[optPBE-vdW] Co7CuAg2 in Amm2 (remark: doubtful: it includes the strain energy of another functional's geometry): E_mix (ref. Co7Ag3 and Co7Cu3, both Amm2) = -16.94 meV atom⁻¹